First-principles data

Compound & System & Theory & Remark & (+3/+2) charge transition level above the a-Al2O3 VBM [eV] \\
\hline
O vacancy with added N near the amorphous Al2O3/amorphous SiO2 interface & depth in a-Al2O3 = 0.6 Å, relative to interface 1 & HISS & one site in one model; one charge is only metastable; the glass itself may hold the carrier; an unsure charge correction; the same calculation in HSE06 missed its lab check & -0.21 \\